Computed values

- otherwise H-passivated Si(001)-(2×1) surface, band of the scissor of GeH2 bonded to two Si (one mode per cell) at the reacting site before the step Cl* + H* → HCl(g) (with one atom from each of two neighbouring top atoms that aren't dimerised (SiH-Cl and GeH-H); each site atom also has an outer H), 2.4 nm² supercell: r²SCAN+rVV10 harmonic frequency ω 844 cm-1, harmonic wavenumber ν̃ of the deuterated analogue (D instead of H) 601 cm-1
- NH₂-functionalized (101) face of α-cristobalite SiO₂ (4.9 groups/nm²), band of the wag of CH2 bonded to C and N (mixed with the umbrella of CH3 bonded to C; 3 modes per cell) at the reacting site after the step N-H* + Hf(NEtMe)4 → N-Hf(NEtMe)3* + HNEtMe, 1.6 nm² supercell: rev-vdW-DF2 (remark: such values missed their lab check in r2SCAN+rVV10; one of several forms of this termination; the product may have lower forms) intensity-weighted centroid of the harmonic frequencies 1326 cm-1
- β-Si₃N₄(0001) (NH₂: 6.0 nm⁻², NH: 6.0 nm⁻²), band of the rock of NH2 bonded to two Si (one mode per cell) at the reacting site before the step N-MoCl4* + NH3 → N-MoCl3(NH2)* + HCl (earlier: MoCl5 binds at N-H and loses Cl as HCl; one surface proton had also moved), 1.5 nm² supercell: rev-vdW-DF2 (remark: such values missed their lab check in r2SCAN+rVV10; less sure, as it couples to atoms that were held) harmonic frequency ω 741 cm-1